Calculated properties

HSE06 gives ZnInGa (space group P-1) a calculated band-gap energy of 0.00 eV.
r²SCAN+SOC predicts that a (101)-oriented Mo3 Nb2 Ta1 surface (space group P4/mmm) (thickness t = 12.1 Å) has a DOS within ~0.2 eV of E_F of 0.837 states/eV per atom.
GGA-PBEsol predicts that a (110)-oriented cubic mercury(II) fluoride surface (thickness t = 9.8 Å) has an electron affinity χ of 6.31 eV.
HSE06 predicts that Cs2 Mn1 O4 Rb1 (space group Imm2) has a heat of formation of -1.54 eV per atom.
r²SCAN predicts that a neutral vacant Ir site (Va(Ir)) in Ga2 Ir4 Mg1 Ni1 (space group P4/mmm) (32-atom supercell, elemental reference states) has a formation energy of 1.09 eV.
PET-OMat-S (machine-learned potential) predicts that As1 Mo2 P2 (space group Cm) has a V/N of 16.2 Å³ per atom.
r²SCAN predicts that Al1 C1 N1 Si1 (space group P3m1) has a calculated band-gap energy of 3.88 eV.
vdW-DF3-opt2 predicts that neutral interstitial C (Cᵢ) in Ge3 Hf5 N1 (space group P6₃/mcm) (36 atoms/cell) has a DOS within ~0.4 eV of E_F of 0.386 states/eV per atom.